## W (space group #229), P_i, energetically preferred site, P with 6 neighboring W
DFT-r2SCAN results
d_min(P-W): 2.14 Å
distance from P to the nearest ideal W lattice site: 1.59 Å